Simulation summary

hexagonal Os₆BSi₂ (P6̄2m, hexagonal); DFT (PBEsol); volume per atom 12.6 A^3/atom
monoclinic FeCo₂Ni (P2/m, monoclinic); SCAN+rVV10; volume per atom 10.8 A^3/atom